Computed values

[GGA-PBE] indium (In) (P6₃/mmc): lowest q = 0 optical phonon frequency ν_opt (minus sign if imaginary) = 13.67 cm^-1